Computed values

reaction of CuCl with Si₂Cl₆ to form Cu(SiCl₃) and SiCl₄ in the gas phase | ωB97X-D3(BJ) | r(Cu–Cl) of the reacting bond in the first reactant: 2.08 angstrom | first-reactant Mayer bond order for the Cu–Cl bond that undergoes reaction: 0.94 | Hirshfeld atomic charge on copper in reactant 1: 0.42 e | interatomic distance of the second reactant's Si–Si bond involved in the reaction: 2.31 angstrom | order of the reacting silicon-silicon bond in the second reactant from Mayer analysis: 0.90 | second reactant's Hirshfeld charge on the reaction-site silicon atom: 0.24 e
gas-phase formation of Cu(NH₂NH) and HCl from CuCl and N₂H₄ by protonolysis | ωB97X-D3(BJ) | r(Cu–Cl) of the reacting bond in the first reactant: 2.08 angstrom | first-reactant Mayer bond order for the Cu–Cl bond that undergoes reaction: 0.94 | Hirshfeld atomic charge on copper in reactant 1: 0.42 e | H–N interatomic distance for the bond undergoing reaction in the second reactant: 1.02 angstrom | MBO(H–N) for the reacting bond in the second reactant: 0.99
gaseous CuCl(vtms), vtms: vinyltrimethylsilane | PBE0-D3(BJ) | r(Cu-Cl) between the central atom and the ligand: 2.073 angstrom | shortest Cu-C distance, centre to ligand: 2.012 angstrom | longest Cu–C coordination distance at the Cu center: 2.021 angstrom | partial charge on the central Cu from IAO population analysis: 0.72 e | q(Cu) of the central atom from Bader analysis: 0.58 e
gaseous CuCl(C2H4), name: chloro(ethylene)copper | ωB97X-D3(BJ) | copper–chlorine distance: 2.095 angstrom | r(Cu-C) (center to ligand): 2.062 angstrom | C2H4-Cu-Cl angle: 180 degrees
gaseous CuCl(NMe3)⁺, doublet, cation of: chloro(trimethylamine)copper | ωB97X-D3(BJ) | copper–chlorine distance: 2.044 angstrom | copper–nitrogen distance: 1.917 angstrom | Cl–Cu–N valence angle: 149 degrees
gas-phase protolysis Cu(Me-amd) + HCl → CuCl + HMe-amd, HMe-amd: N,N'-dimethylacetamidine, Me-amd: N,N'-dimethylacetamidinate | ωB97X-D3(BJ) | distance between the newly bonded Cu and Cl atoms in the first product: 2.08 angstrom | Mayer's bond order for the new copper-chlorine bond in the first-listed product: 0.94 | first product's Hirshfeld charge on copper: 0.42 e | H-N bond length in the second product (bond formed by the reaction): 1.00 angstrom | H–N Mayer bond order in the second product (new bond): 0.97
gaseous CuCl(NCMe), NCMe: acetonitrile | PBE0-D3(BJ) | r(Cu-Cl) between the central atom and the ligand: 2.062 angstrom | r(Cu-N) between the central atom and the ligand: 1.811 angstrom | partial charge on the central Cu from IAO population analysis: 0.60 e | q(Cu) of the central atom from Bader analysis: 0.61 e
saddle point for the gas-phase CuCl + Si₂H₆ → CuH + SiH₃SiH₂Cl ligand-exchange reaction, reaction path with 2S+1 = 1 | ωB97X-D3(BJ) | d(Cu–Cl) of the breaking bond: 2.10 angstrom | Mayer bond order (MBO) of the Cu–Cl bond being broken: 0.81 | d(Si–H) of the breaking bond: 2.62 angstrom | Mayer bond order (MBO) of the Si–H bond being broken: 0.10 | forming Cu–H bond length: 1.49 angstrom | Mayer bond order of the incipient Cu···H bond: 0.81